When bromine pentafluoride [Cmc21, orthorhombic] is calculated with HSE06 with spin-orbit coupling, the offset of the smallest direct gap above the band gap from the HSE06 hybrid functional with spin-orbit interaction is 0.13 eV and the valley splitting at the valence band maximum (HSE06) is 6 meV.
We ran HSE06 with spin-orbit coupling on Bi2CdHfO6 [R3, rhombohedral] and found that its offset of the smallest direct gap above the band gap from the HSE06 hybrid functional with spin-orbit interaction is 0.14 eV and its valley splitting at the valence band maximum (HSE06) is 25 meV.
We ran HSE06 with spin-orbit coupling on bismuth fluoride [P63cm, hexagonal] and found that its offset of the smallest direct gap above the band gap from the HSE06 hybrid functional with spin-orbit interaction is 0.06 eV and its valley splitting at the valence band maximum (HSE06) is 0.000 meV.
We ran HSE06 with spin-orbit coupling on La3WO6(BO3) [P63] and found that its offset of the smallest direct gap above the band gap from the HSE06 hybrid functional with spin-orbit interaction is 0.01 eV and its valley splitting at the valence band maximum (HSE06) is 0.000 meV.